First-principles data

La2Pd6B (P-3m1) was studied in HSE06, where its density of states within about 0.2 eV of the Fermi energy equals 0.189 states/eV per atom. Within PBEsol, CaMg3Zn (P21/m) is found to have a density of states within about 0.2 eV of the Fermi energy of 0.515 states/eV per atom. V5Ga2Si (I4/mcm) was studied in HSE06, where its density of states within about 0.4 eV of the Fermi energy equals 0.396 states/eV per atom, its G_VRH equals 93.31 GPa, its VRH Young's modulus equals 240.6 GPa, its second-order elastic constant C11 equals 373.5 GPa, its second-order elastic constant C12 equals 80.49 GPa and its second-order elastic constant C13 equals 125.8 GPa. The neutral point defect V_Se (site 2 of 5) in ordered TaMoSe2.5Te1.5 (P3m1) (periodic cell with 36 atoms) was studied in r2SCAN, where its density of states within about 0.4 eV of the Fermi energy equals 0.272 states/eV per atom, its spin polarisation in the vicinity of the Fermi level equals -20.96 %, its net magnetic moment of the simulation cell (spin only) equals 4.973 μ_B and its maximum atom-resolved spin moment equals 0.465 μ_B.